Task: estimate the SevenNet-l3i5 (machine-learned potential) result for Ag2GeS3 (Cmc21, #36) (biaxially strained by +0.8% in the (100) plane).
Answer: E_strain 0.522 meV per atom and average in-plane stress (tensile positive) 0.451 GPa

Q: What does r²SCAN+rVV10 give for SnTe (Pnma, #62) (+0.5% strain applied along the [010] axis)?
A: The E_strain is 0.092 meV per atom and the tension-positive uniaxial stress is 0.176 GPa.

Task: estimate the MACE-MPA-0 (machine-learned potential) result for NbCrN (P4/nmm) (+1% uniaxial strain along [110], other dimensions held).
Answer: E_strain 1.889 meV per atom and tension-positive uniaxial stress 5.248 GPa

Q: What does DFT-PBEsol give for LaAsO4 (I41/amd, #141) (biaxially strained by -2% in the (001) plane) (remark: doubtful: two programs disagree under PBEsol)?
A: The E_strain is 7.484 meV per atom.

Task: estimate the DFT-r2SCAN result for V2NiRh (Cmcm, #63) (+3% [100] uniaxial strain, lateral dimensions fixed) (remark: doubtful).
Answer: E_strain 9.670 meV per atom

Q: What does MACE-MPA-0 (machine-learned potential) give for V7Rh (I4/mmm, #139) (-3% biaxial strain parallel to (001), zero out-of-plane strain)?
A: The E_strain is 37.82 meV per atom and the average in-plane stress (tensile positive) is -16.01 GPa.

Q: What does GFN1-xTB (tight binding) give for In5GaN5As (Cm, #8) (biaxially strained by -1% in the (001) plane)?
A: The E_strain is 1.102 meV per atom and the average in-plane stress (tensile positive) is -1.025 GPa.

Task: estimate the PET-OMAD-S+D3(BJ) (machine-learned potential) result for Al3B4P5As2 (Imm2, #44) (biaxially strained by +1.5% in the (010) plane).
Answer: E_strain 5.545 meV per atom and average in-plane stress (tensile positive) 3.810 GPa

Q: What does PET-MAD-S 1.6 (machine-learned potential) give for epsilon1-Cu3Ge (Pmmn) (-2% uniaxial strain along [100])?
A: The E_strain is 2.233 meV per atom and the tension-positive uniaxial stress is -2.907 GPa.

Q: What does DFT-r2SCAN give for MgAu2Ga (Fm-3m) (+0.8% biaxial strain in the (001) plane) (remark: doubtful: the k-mesh, or the interpolation on it, may be too coarse)?
A: The E_strain is -0.849 meV per atom and the average in-plane stress (tensile positive) is -0.353 GPa.

Task: estimate the PET-OMAD-S (machine-learned potential) result for TiVGe2 (Pmm2) (+1.5% biaxial strain in the (100) plane).
Answer: E_strain 3.901 meV per atom and average in-plane stress (tensile positive) 3.029 GPa

Task: estimate the PET-MAD-S 1.6 (machine-learned potential) result for Hf2ZrTiN4 (C2/m, #12) (biaxially strained by -3% in the (100) plane).
Answer: E_strain 24.87 meV per atom and average in-plane stress (tensile positive) -12.09 GPa

Task: estimate the DFT-r2SCAN result for Cu2GeSe3 (Cc) (+1.2% shear strain between [100] and [010]).
Answer: E_strain 0.337 meV per atom and shearing stress 0.415 GPa

Task: estimate the DFT-r2SCAN result for In3Ga4SbAs6 (R3m, #160) (biaxially strained by -1% in the (0001) plane).
Answer: E_strain 2.353 meV per atom and average in-plane stress (tensile positive) -1.393 GPa

Q: What does rigid-ion Morse (force field) give for CaIrO3-type Fe2O3 (biaxially strained by -0.8% in the (001) plane)?
A: The E_strain is 1.785 meV per atom and the average in-plane stress (tensile positive) is -4.036 GPa.

Task: estimate the DFT-PBEsol result for monoclinic Cu2GeS3 (biaxially strained by -2% in the (100) plane) (remark: doubtful: two programs disagree under PBEsol).
Answer: E_strain 8.019 meV per atom

Q: What does PET-OMat-S (machine-learned potential) give for Heusler Ni2CuSn (+3% [110] uniaxial strain, lateral dimensions fixed)?
A: The E_strain is 8.112 meV per atom and the tension-positive uniaxial stress is 6.259 GPa.

Task: estimate the r²SCAN+rVV10 result for C14H12N2O4 (P-1, #2) (biaxially strained by +1.6% in the (001) plane).
Answer: E_strain 0.208 meV per atom and average in-plane stress (tensile positive) 0.233 GPa

Task: estimate the SevenNet-0 (machine-learned potential) result for FePd7 (Fm-3m, #225) (+2.25% biaxial strain parallel to (110), zero out-of-plane strain).
Answer: E_strain 16.81 meV per atom and average in-plane stress (tensile positive) 7.501 GPa

Q: What does r²SCAN+SOC give for ZrPtSi (Pnma) (+2.4% uniaxial strain along [100])?
A: The E_strain is 6.492 meV per atom and the tension-positive uniaxial stress is 5.212 GPa.

Task: estimate the PET-OMAD-S+D3(BJ) (machine-learned potential) result for Cd2Zn4S2TeSe3 (Cm, #8) (+2% [001] uniaxial strain, lateral dimensions fixed).
Answer: E_strain 2.818 meV per atom and tension-positive uniaxial stress 1.925 GPa

Task: estimate the PET-MAD-S 1.6 (machine-learned potential) result for Y3Pd2In3 (P-62m, #189) (-2.4% biaxial strain parallel to (0001), zero out-of-plane strain).
Answer: E_strain 14.43 meV per atom and average in-plane stress (tensile positive) -4.277 GPa

Task: estimate the PET-OMat-S (machine-learned potential) result for TbPtC2 (Amm2, #38) (+2% [100] uniaxial strain, lateral dimensions fixed).
Answer: E_strain 2.870 meV per atom and tension-positive uniaxial stress 3.210 GPa

Q: What does PET-MAD-S 1.6 (machine-learned potential) give for W3VMn8 (P3m1, #156) (biaxially strained by +1.2% in the (0001) plane)?
A: The E_strain is 3.756 meV per atom and the average in-plane stress (tensile positive) is 4.154 GPa.

Task: estimate the DFT-r2SCAN result for Ni5AgIn9 (P31m, #157) (biaxially strained by +1% in the (0001) plane) (remark: doubtful).
Answer: E_strain 2.375 meV per atom

Q: What does DFT-r2SCAN give for CsCoCl3 (P63/mmc, #194) (biaxially strained by +1.5% in the (0001) plane) (remark: doubtful)?
A: The E_strain is 73.99 meV per atom.

Task: estimate the DFT-r2SCAN result for MgGa2O4 (Pnma, #62) (applied [100]–[010] shear of +1.12%).
Answer: E_strain 0.217 meV per atom and shearing stress 0.637 GPa

Task: estimate the DFT-r2SCAN result for HgZn3S3Te (R3m, #160) (biaxially strained by -1.6% in the (0001) plane).
Answer: E_strain 4.485 meV per atom and average in-plane stress (tensile positive) -1.930 GPa

Q: What does MACE-MPA-0+D3(BJ) (machine-learned potential) give for LiZn2GaS4 (I-42m, #121) (biaxially strained by -0.8% in the (100) plane)?
A: The E_strain is 0.563 meV per atom and the average in-plane stress (tensile positive) is -0.584 GPa.

Task: estimate the DFT-r2SCAN result for MgZnO2 (P3m1, #156) (-3% strain applied along the [11-20] axis).
Answer: E_strain 4.453 meV per atom and tension-positive uniaxial stress -4.002 GPa

Task: estimate the EAM (force field) result for Fe3Pt12Al (P4/mmm, #123) (biaxially strained by +2.25% in the (001) plane).
Answer: E_strain 10.10 meV per atom and average in-plane stress (tensile positive) 4.863 GPa

Q: What does LAK give for CdHgSeTe (Pmm2, #25) (biaxially strained by +3% in the (010) plane)?
A: The E_strain is 11.84 meV per atom and the average in-plane stress (tensile positive) is 1.762 GPa.